| Crystal | Case | Method | Remark | Bader charge of Zr (ground state) [e] | Bader charge of Zr (with the core hole, counting its charge) [e] |
|---|---|---|---|---|---|
| clean m-ZrO2(001) | surface Zr atom (bonded to 4 O, and to 2 O of the adsorbate; 0.8 Å below the adsorbate-free surface's top heavy atom) beside reacted acetylacetone (enol) (split into C5H7O2 (on Zr) and H (on O)), θ = 0.93 nm⁻² | r2SCAN on r2SCAN+rVV10 geometries | the surface is metastable, as it has a lower form; other products may be lower | 2.61 | 2.66 |